At the r2SCAN meta-GGA level, pyrite-type N₂Pt shows an n-type DOS effective mass of 4.0 m0, an electron effective density of states (Nc) at 300 K of 2e+20 per cm³, an energy separation to the next conduction band of 0.00 eV, an effective mass of holes of 0.31 m0, a mh* (DOS) of 1.9 m0 and a Nv at 300 K of 6.8e+19 per cm³.
At the r2SCAN meta-GGA level, CaSi2O5 [P-1] shows an n-type DOS effective mass of 0.47 m0, an electron effective density of states (Nc) at 300 K of 8.1e+18 per cm³, an energy separation to the next conduction band of 1.40 eV, an effective mass of holes of 4.0 m0, a mh* (DOS) of 4.7 m0 and a Nv at 300 K of 2.5e+20 per cm³.
At the r2SCAN meta-GGA level, FrNaPbF6 [P312] shows an n-type DOS effective mass of 1.2 m0, an electron effective density of states (Nc) at 300 K of 3.2e+19 per cm³, an energy separation to the next conduction band of 4.09 eV, an effective mass of holes of 5.0 m0, a mh* (DOS) of 11 m0 and a Nv at 300 K of 9.4e+20 per cm³.
At the r2SCAN+U level, trigonal CoCuF₆Ga [P-31c, no. 163] shows an n-type DOS effective mass of 0.53 m0, an electron effective density of states (Nc) at 300 K of 9.7e+18 per cm³, a CB1–CB2 separation within the CBM spin channel of 0.45 eV, an effective mass of holes of 17 m0, a mh* (DOS) of 33 m0 and a Nv at 300 K of 4.7e+21 per cm³.
At the r2SCAN+U level, rhombohedral CoGeO₃ [R-3, no. 148] shows an n-type DOS effective mass of 0.38 m0, an electron effective density of states (Nc) at 300 K of 5.9e+18 per cm³, a CB1–CB2 separation within the CBM spin channel of 0.25 eV, an effective mass of holes of 28 m0, a mh* (DOS) of 29 m0 and a Nv at 300 K of 4e+21 per cm³.
According to r2SCAN+rVV10, rhombohedral La₂(C₃H₂O₆)₃·6H₂O [R32, no. 155] has an n-type DOS effective mass of 15 m0, an electron effective density of states (Nc) at 300 K of 1.5e+21 per cm³, an energy separation to the next conduction band of 0.00 eV, an effective mass of holes of 4.2 m0, a mh* (DOS) of 6.1 m0 and a Nv at 300 K of 3.8e+20 per cm³.
At the r2SCAN meta-GGA level, rhombohedral Am₃Mg₂O₁₄Sb₃ [R-3m, no. 166] shows an n-type DOS effective mass of 6.2 m0, an electron effective density of states (Nc) at 300 K of 3.8e+20 per cm³, a CB1–CB2 separation within the CBM spin channel of 0.01 eV, an energy offset to the CBM of the other spin channel of 0.41 eV, an effective mass of holes of 3.6 m0 and a mh* (DOS) of 3.7 m0.
According to r2SCAN+U, triclinic Li₃Mn₃O₁₀Ti₂ [P-1, no. 2] has an n-type DOS effective mass of 11 m0, an electron effective density of states (Nc) at 300 K of 9.1e+20 per cm³, a CB1–CB2 separation within the CBM spin channel of 0.33 eV, an effective mass of holes of 3.6 m0, a mh* (DOS) of 4.1 m0 and a Nv at 300 K of 2.1e+20 per cm³.
At the r2SCAN+U level, Sr2MnO4 [P21/c] shows an n-type DOS effective mass of 4.4 m0, an electron effective density of states (Nc) at 300 K of 2.3e+20 per cm³, a CB1–CB2 separation within the CBM spin channel of 0.00 eV, an effective mass of holes of 19 m0, a mh* (DOS) of 12 m0 and a Nv at 300 K of 1.1e+21 per cm³.
At the r2SCAN+U level, BaCo(SeO3)2 [C2/c] shows an n-type DOS effective mass of 5.6 m0, an electron effective density of states (Nc) at 300 K of 3.3e+20 per cm³, a CB1–CB2 separation within the CBM spin channel of 0.00 eV, an effective mass of holes of 31 m0, a mh* (DOS) of 13 m0 and a Nv at 300 K of 1.2e+21 per cm³.
According to r2SCAN+rVV10, K3BiNp2Se6 [C2/m] has an n-type DOS effective mass of 5.2 m0, an electron effective density of states (Nc) at 300 K of 2.9e+20 per cm³, a CB1–CB2 separation within the CBM spin channel of 0.00 eV, an effective mass of holes of 11 m0, a mh* (DOS) of 13 m0 and a Nv at 300 K of 1.2e+21 per cm³.
According to r2SCAN+rVV10, triclinic Br₂F₈Mn [P-1, no. 2] has an n-type DOS effective mass of 9.6 m0, an electron effective density of states (Nc) at 300 K of 7.4e+20 per cm³, a CB1–CB2 separation within the CBM spin channel of 1.28 eV, an energy offset to the CBM of the other spin channel of 0.81 eV, an effective mass of holes of 8.1 m0 and a mh* (DOS) of 8.2 m0.